With PET-MAD (a learned potential), we obtain for S hopping along Ge(for Si¹⁺)-Se(for O)-Si⁴⁺ at a Si(111)/SiO2 interface, model C (across 20: Si-O-Si 135°) an E_final − E_initial for the jump of -0.0366 eV and a migration energy barrier of 1.26 eV.
With HSE06 + SOC, we obtain for Ga for Si in the film (site 5, with 5 Ti and 3 Si as neighbours) at a contact of amorphous Ti0.50Si0.50 on Si, sample 1 a ΔE_seg (bulk reference) of -1.00 eV and a ΔSBH for electrons of -0.0451 eV.
With LDA (SIESTA, on a learned potential's structure, single-ζ), we obtain for the Si-doped Ir Σ19(331) grain boundary (small-volume substitutional site) an area-specific resistance (ASR) of 0.8539 fΩ m².
Calculations on the C-on-Ge defect in atomic layer 2 (site 2, next to 4 Ge atoms) of the Ge/amorphous Ti0.50Ge0.50 junction, sample 1 with PET-MAD (a learned potential, unrelaxed) yield a ΔE_seg (bulk reference) of 0.154 eV.
Calculations on the Ru (10-14) GB with S_i (site 2) + O_Ru (loose site) with PET-MAD (a learned potential) yield a GB segregation energy E_seg per defect of -1.11 eV, an interfacial energy of the grain boundary of 0.264 J/m^2 and a grain-boundary free volume of 1.02 Å.
Calculations on oxygen on W(110), after 30 L of O2 at 200 K with r2SCAN (VASP) yield a differential adsorption energy ΔE_diff of the last O adatoms of -3.91 eV and an average adsorption energy E_ads per oxygen adatom of -4.11 eV.
Calculations on the Ge/amorphous Ni0.50Ge0.50 interface (sample 3) with Al in place of Ge at site 4 of layer 1 (neighboring atoms: 2 Ni and 2 Ge) with r2SCAN (VASP, relaxed) yield a ΔE_seg (bulk reference) of -0.341 eV, a ΔSBH for electrons of 0.193 eV and a volume change on adding the dopant of -0.932 Å3.
Calculations on the C-doped Ru (11-21) GB (interstitial site 1) with PET-MAD (a learned potential) yield a GB segregation energy E_seg per defect of -0.277 eV, an interfacial energy of the grain boundary of 0.47 J/m^2 and a grain-boundary free volume of 0.305 Å.
Calculations on Ge migration along the Si⁰-Si¹⁺-O path at the Si(110)/SiO2 interface (model D, entry 50: Si-Si bond length 2.33 Å, Si-O-Si bond angle 149°) with PET-MAD (a learned potential) yield an E_final − E_initial for the jump of -0.128 eV and a migration energy barrier of 1.02 eV.
Calculations on an atom of boron inserted among 1 Ti and 2 Si neighbours in a void of the amorphous Ti0.50Si0.50 contact film on Si (sample no. 4, site no. 2) with HSE06 (our DFT code, unrelaxed) yield a ΔE_seg (bulk reference) of 0.608 eV and a ΔSBH for electrons of 0.148 eV.
Calculations on a Σ5 twist (100) grain boundary in Cu, second form, with its roomy atom taken out, in a 2-fold cell with PET-MAD (a learned potential) yield a GB segregation energy E_seg per defect of -0.268 eV, an interfacial energy of the grain boundary of 1.28 J/m^2 and a grain-boundary free volume of 0.508 Å.
With BEEF-vdW (VASP, free layers: 2, layers: 6), we obtain for atomic oxygen on the Rh(111) surface an O chemisorption energy at 1/4 ML of -1.81 eV, an adsorption energy E_ads of the O added between 1/4 and 1/2 ML of -1.40 eV, a ΔΦ at 1/4 ML of 0.58 eV and a perpendicular O vibrational frequency at 1/4 ML of 452 1/cm.
Calculations on the S-doped Cu Σ17(410) grain boundary (tight substitutional site) with PET-MAD (a learned potential) yield a GB segregation energy E_seg per defect of -0.749 eV, an interfacial energy of the grain boundary of 0.501 J/m^2 and a grain-boundary free volume of 0.775 Å.
Calculations on the Mo Σ9(114) grain boundary with S at interstitial site 1 (2× supercell) with DFT (r2SCAN) yield a GB segregation energy E_seg per defect of -2.66 eV, a grain-boundary free volume of 0.538 Å and an area-specific resistance (ASR) of 0.9584 fΩ m².
Calculations on Ga for Si in plane 2 (site 3, with 4 Si as neighbours) at a contact of amorphous Zr0.50Si0.50 on Si, sample 1 with HSE06 + SOC yield a ΔE_seg (bulk reference) of -0.683 eV and a ΔSBH for electrons of 0.319 eV.
Calculations on Al for Ge in the film (site 4, with 2 Ti, 3 Ge and 1 Si as neighbours) at a contact of amorphous Ti0.33(Si,Ge)0.67 on Si0.5Ge0.5, sample 4 with a tunnelling model on HSE06 + SOC yield a log10(contact resistivity in ohm-cm²) of -8.67.